First-principles data

Formula, Case, Method, Remark, Result
the gas-phase reaction SiCl3(NEt2) → SiCl3 + NEt2, -, CCSD(T)//PBE0-D3(BJ), not checked against measurements, enthalpy of bond dissociation at 298 K 411.7 kJ/mol
H at the Cu(111)/Ta-terminated rock-salt TaN(111) coincidence interface, "1 solute per 0.72 nm², 13:9 surface unit cell match, twist angle 13.9°, TaN strain -2.3% and -2.3%", DFT-PBEsol, "the same calculation in r2SCAN missed its lab check; an idealized interface, with no sites tried inside the TaN; the partner has distorted; the conductor would break within itself first", "change in Griffith work of interfacial separation per solute atom (Rice-Wang, negative if embrittling), solute on the TaN fracture surface -1.14 eV"